DFT results

Compound  Space group  Case  Theory  Result
MgHgSi2As4  No. 82  -  optPBE-vdW  ΔHf -0.13 eV per atom
PtRhIn2  No. 123  -  GGA-PBEsol  volume per atom 16.8 Å³ per atom
Cd2Hg2ZnSe5  No. 8  (001) biaxial strain, ε∥ = +1.5%, ε⊥ = 0  Stillinger-Weber (force field)  strain energy Es 4.772 meV atom⁻¹; mean in-plane normal stress in the tension-positive convention 1.851 GPa
HgAlTlSnBr4  No. 8  -  GGA-PBEsol  directionally averaged hole effective mass (harmonic mean) 0.450 mₑ
Ru8Ga  No. 139  -  r²SCAN  lowest zone-center optical phonon frequency (negative if imaginary) 127.2 cm⁻¹
Ca2ScC3  No. 71  -  HSE12  lowest zone-center optical phonon frequency (negative if imaginary) 128.7 cm⁻¹
TiAgAl  No. 194  in the unit cell of TiPdAl  LDA  DOS near EF (about ±0.2 eV) 0.831 states/eV per atom
GaAlWO6  No. 163  -  MACE-MPA-0 (machine-learned potential)  lowest zone-center optical phonon frequency (negative if imaginary) 97.63 cm⁻¹